Computed values

Crystal	Space group	Case	Functional	Net moment [μB per atom]
Sn2NiF6	P-3	(10-10) facet, 5.1 Å thick film	DFT (r2SCAN)	0.22
MnRu5Al4	P4/mmm	(1 1 0) facet, 4.2 Å thick film	DFT (PBEsol)	0.37